Calculated properties

Q: What does r²SCAN+rVV10 give for the reaction O-H* + Hf(NMe2)4 → O-Hf(NMe2)3* + HNMe2 (Hf(NMe2)4 = tetrakis(dimethylamido)hafnium) at a full inhibitor layer of 1,2-ethanedithiol (bound by ethanedithiol + OH* → C2H5S2* + H2O; 3.3 per nm²), less one molecule per cell, on amorphous HfO<sub>2</sub> with 6.7 OH/nm² (1.19 nm² supercell) (remark: not checked against measurements; one patch of a glass that a learned potential made)?
A: The reaction energy (from the separated reactants to the adsorbed products) is -1.58 eV and the reaction energy (from the separated reactants to the separated products) is -1.46 eV.